DFT results

PET-OMat-S (machine-learned potential) predicts that PbGeSSe (Pmm2, no. 25) has an E_f of -0.34 eV/atom.